Calculated properties

DFT (r2SCAN) gives SrMgCu2Ge2 [P-3m1] an E_f of -0.37 eV atom⁻¹. MACE-MPA-0 (machine-learned potential) predicts that Ti4ZnInN2 [P-6m2] has an E_f of -1.09 eV atom⁻¹. r2SCAN+SOC predicts that ScHf4Ti [Amm2] has an E_f of 0.01 eV atom⁻¹. DFT-PBEsol predicts that Hf3VCN3 [Pmmm] has an E_f of -1.52 eV atom⁻¹.